DFT results

* a-InGaZnO$_4$, In atom (bonded to 6 O; 3.65 Å from the defect) at an O vacancy holding one H (charge -1; as H on metal; the missing O was bonded to 1 In, 1 Ga and 2 Zn; nearest metals Ga at 1.7 Å, Zn at 2.0 Å, Zn at 2.4 Å, In at 3.1 Å and Ga at 3.2 Å): r2SCAN meta-GGA (remark: such values missed their lab check, which had only other elements; a learned potential made the glass; it may ionize in a larger cell; metals trap two of the electrons, and in HSE06 such forms are almost never as stable as charge +1) quadrupole coupling C_Q of ¹¹⁵In 183 MHz, field-gradient asymmetry η 0.66
* F/α-cristobalite SiO$_2$(101) at a coverage of 4.9 nm⁻², etch step (*O)SiF3 + H2O(g) → *OH + SiF3(OH)(g) (H2O breaking the last Si-O back bond; once the site has reacted with 2 HF), cell area 1.63 nm²: HSE06-D3(BJ)//r²SCAN+rVV10 calculated gap of the thin slab with its surface states (before the step) 8.10 eV, highest occupied level of the slab (before the step, relative to vacuum) -10.12 eV, lowest unoccupied level of the slab (before the step, relative to vacuum) -2.02 eV, calculated gap of the thin slab with its surface states (at the transition state) 8.11 eV, calculated gap of the thin slab with its surface states (after the step, with any gaseous product gone) 7.95 eV, highest occupied level of the slab (after the step, with any gaseous product gone, relative to vacuum) -9.79 eV
* molecular O$_2$ at an interstitial site in a-In-Ga-O (In:Ga atomic ratio 2:1), E$_F$ at the CBM, relative to O$_2$ gas: HSE06 hybrid DFT (remark: a learned potential made the glass; not checked against measurements, and a related check on crystals missed; without dispersion) standard deviation over sites beside voids of the formation energy (charge 0) 0.62 eV, standard deviation over sites beside voids of the formation energy (charge -1) 0.46 eV, standard deviation over sites beside voids of the formation energy (charge -2) 0.63 eV
* hydroxylated m-ZrO$_2$($\bar{1}$11) surface (4.5 bridging OH/nm²), reaction MoCl5 → MoCl4* + Cl* at a full inhibitor layer of bis(dimethylamino)dimethylsilane (bound by SiMe2(NMe2)2 + H* → SiC4H12N* + C2H7N; 2.3 per nm²), 1.33 nm² supercell, gas pressure 10 Pa: transition-state theory on r²SCAN+rVV10 (remark: not checked against measurements; from a constrained structure, not a true saddle; the reference layer relaxed to a lower form; with estimated vibrations) log10 of the prefactor of the reaction from the adsorbed state in s⁻¹ (400 °C) 12.4, log10 of the rate constant of the reaction from the adsorbed state in s⁻¹ (400 °C) -15.2